SnV, (101̄1)-oriented slab, ≈8 Å thick, Sn → Pb substitution at the outermost Sn sites by DFT (r2SCAN) (remark: doubtful) → density of states N(E) averaged over approximately E_F ± 0.2 eV 0.693 states/eV per atom, spin polarisation of the electronic states near the Fermi level -3.13 %, highest spin magnetic moment among all atomic sites 2.326 μB
Pt₃TiSSe₇ (No. 8), neutral Pt-site vacancy (site 2 of 3), 24-atom cell, μ_i = μ_i(pure element) by SevenNet-0+D3(BJ) (machine-learned potential) → ΔE_f 1.90 eV
MoP₂ (No. 36) by r²SCAN+D3(BJ)-ATM → density of states N(E) averaged over approximately E_F ± 0.4 eV 0.161 states/eV per atom
Ag₈Hf (No. 139) by DFT (r2SCAN) → mean atomic volume 17.7 Å^3/atom
cubic perovskite YbCsBr₃, Br-site Cl, 1-in-24 replacement by hybrid DFT (HSE06) (remark: doubtful: two programs disagree under PBEsol) → calculated widest band gap in the vicinity of the Fermi level 2.914 eV, calculated highest occupied to lowest unoccupied eigenvalue gap 2.914 eV
BiIn3S6 (P21/m), (010) surface, 7.7 Å film by DFT-PBEsol → valence band maximum below the vacuum level 6.10 eV
Pd₂Ti (No. 139) by DFT (r2SCAN) → cell length a 3.251 Å, c-axis length 8.675 Å [experiment: a = 3.24, c = 8.48 Å (MoSi2 type)]
Ga₆AuAgTi₈ (No. 139) by DFT-PBEsol → formation enthalpy -0.46 eV atom⁻¹
PdTa2Te6 (C2/m), neutral Ta vacancy, 27-atom cell by r²SCAN+SOC → density of states N(E) averaged over approximately E_F ± 0.4 eV 0.400 states/eV per atom
Ge3Si2 (I41/amd), (001) surface, 13.9 Å film, hydrogen-capped by DFT (r2SCAN) → valence band maximum below the vacuum level 4.78 eV
CrB-type VB, (1 0 0) face, 6.0 Å thick layer by DFT-PBEsol → density of states N(E) averaged over approximately E_F ± 0.2 eV 0.850 states/eV per atom
SnPd₆La₂ (No. 164), (101̄1) face, 7.7 Å thick layer by r²SCAN+D3(BJ)-ATM → WF 2.84 eV
theta-TaN (No. 187), N-site H, H doping level: 25% by DFT-PBEsol → density of states N(E) averaged over approximately E_F ± 0.4 eV 0.352 states/eV per atom
TiNb₂C₃ (No. 12) by DFT-PBEsol (remark: without LO-TO splitting) → highest Γ-point phonon frequency 704 cm⁻¹
Fr2Zn2Te3 (C2/m), (010) surface, 4.5 Å film by mBEEF (remark: doubtful: the cells may differ in a second way, such as a distortion that only some of them made, so their differences needn't come from the stated change) → electron affinity 2.20 eV
CoTi₆Se₂ (No. 157), neutral Ti-site vacancy (11-fold site), 27-atom cell, μ_i = μ_i(pure element) by r²SCAN+rVV10 (remark: doubtful: it includes the strain energy of another functional's geometry) → ΔE_f 1.88 eV
La₅As₄Sb (No. 71), As-site Ge (site 1 of 2), 1-in-12 replacement by DFT (r2SCAN) → density of states N(E) averaged over approximately E_F ± 0.4 eV 0.330 states/eV per atom
Al₄NiRu₄Ge (No. 8) by DFT (r2SCAN) → mean atomic volume 13.0 Å^3/atom
Ru₃Nb₅ (No. 123), neutral Nb-on-Ru antisite (site 1 of 2), 32 atoms per supercell by DFT (r2SCAN) → density of states N(E) averaged over approximately E_F ± 0.4 eV 0.965 states/eV per atom
GaCuZr (No. 62), (1 0 0) face, 6.5 Å thick layer by PET-OMat-S (machine-learned potential) → specific surface energy 1.84 J/m^2
PtNi2Ge4 (R-3m), (0001) surface, 16.9 Å film by DFT (r2SCAN) → ⟨d_NN⟩ 2.420 Å, distance between the top and bottom atomic planes of the slab 14.98 Å, shortest interatomic distance 2.312 Å
Ir6Al2B (Fm-3m) by DFT (r2SCAN) → formation enthalpy -0.44 eV atom⁻¹
NiAs-type ScTe (P63/mmc), Pb substituting for Sc, 1 in 24 by AM05 (remark: doubtful: it includes the strain energy of another functional's geometry) → ΔE_sub 2.70 eV
Zr₃O (No. 182), O-site Se, 1-in-6 replacement by vdW-DF2 → density of states N(E) averaged over approximately E_F ± 0.4 eV 0.783 states/eV per atom